F (I4/m), at a pressure of 0.5 GPa by PBEsol+D3(BJ) (remark: without LO-TO splitting) → highest Γ-point phonon frequency 935 cm-1